Calculated properties

Calculations on Al₂BN₃ (Amm2, orthorhombic) with vdW-DF-C09 (remark: doubtful: it includes the strain energy of another functional's geometry) yield an energy of mixing ΔE_mix (reference states: BN and AlN, both in space group P-6m2) of 120.8 meV atom⁻¹.